Computed values

## parallel-plate capacitor of wurtzite-type AlN(0001) with both Pt(111) plates grounded, 8 cation planes thick, fcc Pt strained to fit the film, abrupt single-domain model, with 1/3 H added for each outermost cation at its top interface, polarized toward the top interface
PBEsol with a finer k-mesh on r²SCAN+rVV10 geometries results
remark: the same calculation in HSE06 missed its lab check; an electrode reconstructed
electron barrier height for polarization directed away from the interface: 2.99 eV
Φn (P pointing toward the interface): 2.85 eV
hole barrier Φh at the interface with negative bound polarization charge: 1.22 eV
hole SBH at the interface on the head side of the polarization vector: 1.36 eV

## wurtzite ZnO(0001) thin film sandwiched between RhAl(110) electrodes under short-circuit conditions, 8-cation-plane slab, RhAl in the CsCl structure epitaxially strained to the slab, atomically abrupt contacts, no domain walls
LDA on r²SCAN+rVV10 geometries results
remark: the same calculation in HSE06 missed its lab check; the electrode is strained by up to 6.0%; carriers spilled into the film in r2SCAN+rVV10, so barriers and fields reflect a pinned band edge, not the interface
electron barrier height for polarization directed away from the interface: -1.05 eV
Φn (P pointing toward the interface): -0.05 eV
hole barrier Φh at the interface with negative bound polarization charge: 1.80 eV
hole SBH at the interface on the head side of the polarization vector: 0.80 eV

## polar tetragonal (P4mm) BaTiO₃(001) slab between the (001) faces of two short-circuited platinum electrodes, 17-cation-plane film, TiO₂-ended, fcc Pt epitaxially strained to the film, abrupt interfaces, one polar domain, outermost cation layer at the top interface 100 % Al, positive bound charge at the top interface
TASK on r²SCAN+rVV10 geometries results
remark: the same calculation in HSE06 missed its lab check; carriers spilled into the film in r2SCAN+rVV10, so barriers and fields reflect a pinned band edge, not the interface
electron barrier height for polarization directed away from the interface: 0.47 eV
Φn (P pointing toward the interface): -0.23 eV
hole barrier Φh at the interface with negative bound polarization charge: 2.14 eV
hole SBH at the interface on the head side of the polarization vector: 2.84 eV

## MFM capacitor of wurtzite-structure Al₀.₆₇Sc₀.₃₃N (0001) on Pt(111) and under W(110), with the electrodes shorted, 8 cation planes thick, ordered alloy with zigzag chains of the rarer cation, fcc Pt and bcc W strained to fit the film, abrupt single-domain model, polarized away from the top interface
HSE06 band edges on the r²SCAN+rVV10 line-up results
remark: this method missed its lab check; an electrode reconstructed
electron barrier height for polarization directed away from the interface: 1.36 eV
Φn (P pointing toward the interface): 2.56 eV
hole barrier Φh at the interface with negative bound polarization charge: 2.96 eV
hole SBH at the interface on the head side of the polarization vector: 1.76 eV

## short-circuited TiN(111)/Hf₀.₅Zr₀.₅O₂(001)/TiN(111) capacitor with a polar Pca2_1 film and Ti-terminated electrodes, 8 cation planes thick, ordered alloy, rock-salt TiN strained to fit the film, single domain, polarization counted from cubic fluorite, with Ge in place of all the outermost cations at its top interface, polarized toward the top interface
LDA on r²SCAN+rVV10 geometries results
remark: the same calculation in HSE06 missed its lab check; an interface reacted
electron barrier height for polarization directed away from the interface: 0.82 eV
Φn (P pointing toward the interface): 1.53 eV
hole barrier Φh at the interface with negative bound polarization charge: 3.21 eV
hole SBH at the interface on the head side of the polarization vector: 2.50 eV

## short-circuited RuO₂(100)/Hf₀.₅Zr₀.₅O₂(001)/RuO₂(100) capacitor with a polar Pca2_1 film and O-terminated electrodes, 8 cation planes thick, ordered alloy, rutile RuO2 strained to fit the film, abrupt single-domain model, polarization counted from cubic fluorite, with 1 O added for each outermost cation at its top interface, polarized toward the top interface
TASK on r²SCAN+rVV10 geometries results
remark: the same calculation in HSE06 missed its lab check; carriers spilled into the film in r2SCAN+rVV10, so barriers and fields reflect a pinned band edge, not the interface
electron barrier height for polarization directed away from the interface: 4.29 eV
Φn (P pointing toward the interface): 5.91 eV
hole barrier Φh at the interface with negative bound polarization charge: 1.12 eV
hole SBH at the interface on the head side of the polarization vector: -0.50 eV

## Ru/o-Hf₀.₅Zr₀.₅O₂/Ru stack in short circuit ((111)-oriented Pca2_1 film, (0001)-oriented metal), 6 cation planes thick, ordered alloy, hcp Ru strained to fit the film, abrupt single-domain model, polarization counted from cubic fluorite, with In in place of all the outermost cations and 1/2 O removed for each outermost cation at its top interface, polarized toward the top interface
r²SCAN+rVV10 results
remark: the same calculation in HSE06 missed its lab check
electron barrier height for polarization directed away from the interface: 1.88 eV
Φn (P pointing toward the interface): 2.90 eV
hole barrier Φh at the interface with negative bound polarization charge: 2.69 eV
hole SBH at the interface on the head side of the polarization vector: 1.66 eV

## polar o-phase (Pca21) ZrO₂ (111) layer between two grounded V (111) contacts, abrupt single-domain model, 6 cation planes across the film, bcc V lattice-matched to the film by strain, cubic fluorite as the polarization reference
spin-polarized r²SCAN+rVV10 on geometries relaxed without spin results
remark: the same calculation in HSE06 missed its lab check; an electrode reconstructed
electron barrier height for polarization directed away from the interface: 0.80 eV
Φn (P pointing toward the interface): 1.00 eV
hole barrier Φh at the interface with negative bound polarization charge: 3.56 eV
hole SBH at the interface on the head side of the polarization vector: 3.37 eV

## Mo/o-ZrO₂/Mo stack in short circuit ((001)-oriented Pca2_1 film, (110)-oriented metal), 8 cation planes thick, bcc Mo strained to fit the film, abrupt single-domain model, polarization counted from cubic fluorite, with 1/2 O removed for each outermost cation at its top interface, polarized toward the top interface
LDA on r²SCAN+rVV10 geometries results
remark: the same calculation in HSE06 missed its lab check
electron barrier height for polarization directed away from the interface: 1.11 eV
Φn (P pointing toward the interface): 0.82 eV
hole barrier Φh at the interface with negative bound polarization charge: 2.71 eV
hole SBH at the interface on the head side of the polarization vector: 3.00 eV

## short-circuited Zr(0001)/wurtzite ZnO(0001)/Zr(0001) capacitor, N = 8 cation planes, hexagonal close-packed Zr strained to the film, monodomain
spin-polarized r²SCAN+rVV10 on geometries relaxed without spin results
remark: the same calculation in HSE06 missed its lab check; an interface reacted; sensitive to the k-mesh; a band edge is near the Fermi level in r2SCAN+rVV10, so carriers may spill into the film
electron barrier height for polarization directed away from the interface: -0.19 eV
Φn (P pointing toward the interface): -0.29 eV
hole barrier Φh at the interface with negative bound polarization charge: 1.37 eV
hole SBH at the interface on the head side of the polarization vector: 1.47 eV